Computed values

1. iron-doped 2H-MoS2 (P63/mmc) at a doping level of 7.7×10²⁰ atoms/cm³ (4.17% Mo-site substitution), layered bulk, q = 0 dopants in a periodic supercell, cell fixed at the host r2SCAN+rVV10 lattice, dopant site mm2, spin-orbit coupling not included: TASK on r²SCAN+rVV10 geometries (remark: not checked against measurements; another form is close in energy, and other methods may prefer it) first moment of the minority-spin Fe d-derived conduction-band level, measured from the VBM 1.67 eV, E − EV at the bottom of the minority-spin Fe d conduction-band level 1.57 eV, highest energy of the minority-spin Fe d-like states in the conduction band above the top of the valence band 1.78 eV, occupation of the minority-spin Fe d state in the CB 0.0 %, Fe projection of the minority-spin Fe d-like band in the CB 55 %
2. iron-doped 2H-MoSe2 (P63/mmc) at a doping level of 6.7×10²⁰ atoms/cm³ (4.17% Mo-site substitution), layered bulk, q = 0 dopants in a periodic supercell, cell fixed at the host r2SCAN+rVV10 lattice, dopant site mm2, spin-orbit coupling not included: r²SCAN on r²SCAN+rVV10 geometries (remark: not checked against measurements; another form is close in energy, and other methods may prefer it) first moment of the minority-spin Fe d-derived conduction-band level, measured from the VBM 1.54 eV, E − EV at the bottom of the minority-spin Fe d conduction-band level 1.40 eV, highest energy of the minority-spin Fe d-like states in the conduction band above the top of the valence band 1.66 eV, occupation of the minority-spin Fe d state in the CB 0.0 %, Fe projection of the minority-spin Fe d-like band in the CB 49 %